DFT results

CoAlGe (P4/nmm), (100) surface, 11.7 Å film / DFT-r2SCAN / surface energy: 1.63 J/m2